Crystal	Symmetry	System	Theory	Result
(010) MgBeCd2Te4 surface	Cm, monoclinic	11.0 Å thin film	MS1	ionisation energy 5.48 eV
Ge6Si5C3	Cm, monoclinic	neutral Vac_C center (next to 1 Ge and 3 Si), 28-atom host supercell	LDA	electronic density of states near the Fermi level (within about 0.4 eV) 0.152 states/eV per atom
CoSe	R-3m, rhombohedral	2D sheet, number of layers: 1	r2SCAN+rVV10	electronic density of states near the Fermi level (within about 0.2 eV) 0.810 states/eV per atom
ScAlInGaO6	R3, rhombohedral	-	PBEsol	elastic tensor component C44 87.45 GPa; highest Γ-point phonon frequency of the simulation cell 669.3 1/cm; mixing enthalpy with respect to R3 ScIn2GaO6 and R3 ScAl2GaO6 -3.746 meV/atom; Poisson's ratio (Voigt–Reuss–Hill average) 0.304; speed of sound (longitudinal, polycrystalline) 7.589 km s⁻¹; shear sound speed (polycrystalline) 4.029 km s⁻¹